rev-vdW-DF2 gives gaseous Zr(mmp)2(OtBu)2 (from the crystal with space group P212121, 4 formula units per primitive cell, an ordered model of a disordered crystal) a permanent dipole moment of 2.26 D and a ⟨Zr–O⟩ of 2.142 Å.